compound & space group & case & experimental value & method & remark & result \\
\hline
La$_{5}$YSb$_{6}$ (010) & C2/m, #12 & 20.4 Å thick film & - & HSE06 & doubtful: it includes the strain energy of another functional's geometry & surface energy σ 1.0 J/m2 \\
CdCo$_{2}$F$_{6}$ (10$\bar{1}$1) & P$\bar{3}$1m, #162 & 13.2 Å thick film & - & r2SCAN & - & IP 5.8 eV \\
LaYPd$_{2}$ & P4/mmm, #123 & neutral interstitial H atom, 32-atom supercell & - & r2SCAN & - & mean density of states in a window of roughly ±0.4 eV centred on E$_{F}$ 0.712 states/eV per atom \\
In3GaP2As2 & Fmm2 & neutral P vacancy, 32-atom cell, from the pure elements & - & r²SCAN+D4 & doubtful: it includes the strain energy of another functional's geometry & ΔE$_{f}$ 2.9 eV \\
TaMoN & P4/nmm & Se substituting for N, 25% Se & - & r2SCAN & - & unit cell dimension a 3.046 Å; cell length c 9.878 Å; average distance from the dopant site to its 6 nearest neighbors 2.895 Å; relative change in mean atomic volume 23.86 % \\
Sr$_{2}$NiO$_{3}$Cl (100) & P4/nmm, #129 & 7.6 Å thick film & - & HISS & - & calculated band gap 1.5 eV \\
Hf$_{2}$FeIr$_{2}$CuGa$_{2}$ & P$\bar{4}$m2, #115 & neutral Ga antisite on the Cu site, 32-atom supercell, elemental reference states & - & PET-OMat-S (machine-learned potential) & - & ΔE$_{f}$ 0.5 eV \\
wolframite NiWO$_{4}$ & - & Bi at the Ni position, 1 in every 4 substituted & undoped NiWO4 (wolframite, P2/c): band gap 2.97 eV & PBEsol & not the ground state & calculated max. energy gap near E$_{F}$ 0.436 eV; calculated E$_{gap}$ (HOMO-LUMO) 0.000 eV \\